Computed values

## Ba<sub>2</sub>Al<sub>3</sub>GaO<sub>8</sub> in P1, No. 1
HSE06 results
remark: doubtful: the cell and its end members may not have kept one structure
energy relative to the composition-weighted average of BaAl<sub>2</sub>O<sub>4</sub> and BaGa<sub>2</sub>O<sub>4</sub> in their C2 forms: 3.570 meV per atom

## BaAlGaO4 in P1
PBEsol results
remark: doubtful: the cell and its end members may not have kept one structure
energy relative to the composition-weighted average of BaAl<sub>2</sub>O<sub>4</sub> and BaGa<sub>2</sub>O<sub>4</sub> in their C2 forms: 5.425 meV per atom